Computed values

Au in Fm-3m; PBE; density 18.24 g/cm³; mean distance to the nearest neighbour 2.938 Å; lattice constant a 4.155 Å; mean distance from the Au site to its 12 nearest neighbours 2.938 Å; vs measured: density = 19.32 g/cm³ (ccp, 293 K), a = 4.078 Å (fcc, 298 K)
Cu3Au-type HfRh3, -2.4% (001) biaxial strain; r²SCAN; density 13.81 g/cm³; mean distance to the nearest neighbour 2.702 Å; shortest distance from Hf to its first shell of neighbours 2.702 Å; longest distance from Hf to its first shell of neighbours 2.771 Å; strain normal to the (001) plane 2.485 %
Mo2NbGe6 in C222, orthorhombic; PBE; density 8.460 g/cm³; mean distance to the nearest neighbour 2.655 Å; lattice constant a 4.926 Å; lattice constant b 8.481 Å; lattice constant c 6.771 Å; mean distance from the Mo site to its 10 nearest neighbours 2.765 Å
Co2HfWO8 in Amm2, orthorhombic; PBE (remark: not the ground state); density 6.015 g/cm³; mean distance to the nearest neighbour 1.832 Å; lattice constant a 6.621 Å; lattice constant b 5.932 Å; lattice constant c 8.549 Å; mean distance from the Hf site to its 4 nearest neighbours 1.962 Å